First-principles data

When TaRuRh2 in P4/mmm is calculated with r2SCAN, the lowest optical phonon at the zone centre (negative if imaginary) is 129.1 cm⁻¹.
We ran r2SCAN on Cu2CdVS2Se2 in Fmm2 (lattice parameters set to Cu2CdSnS2Se2 values) and found that its lowest optical phonon at the zone centre (negative if imaginary) is 62.75 cm⁻¹.
When SrPdO3 in C2/m ((010)-plane biaxial strain: +2%) is calculated with PBEsol, the lowest optical phonon at the zone centre (negative if imaginary) is 34.98 cm⁻¹, the mean electronic relative permittivity is 5.957 and the long-wavelength refractive index (mean over directions) is 2.441.
When LaPdSi in P-6m2 (-2.4% axial strain in the [1-100] direction) is calculated with r2SCAN, the lowest optical phonon at the zone centre (negative if imaginary) is 90.36 cm⁻¹.
When Co2NiAl in P4/mmm (external pressure of 12 GPa) is calculated with PBEsol, the lowest optical phonon at the zone centre (negative if imaginary) is 208.9 cm⁻¹.
We ran PBEsol on Ru3AgCu2 in P4/mmm and found that its lowest optical phonon at the zone centre (negative if imaginary) is 76.11 cm⁻¹.
We ran r2SCAN on ordered Sn0.8Ge0.2Te in I4 (under +1.12% shear between [100] and [001]) and found that its lowest optical phonon at the zone centre (negative if imaginary) is 34.36 cm⁻¹.
We ran PBEsol on Mg3CuS3Se in Cm (lattice parameters set to Mg3CdS3Se values) and found that its lowest optical phonon at the zone centre (negative if imaginary) is 69.88 cm⁻¹.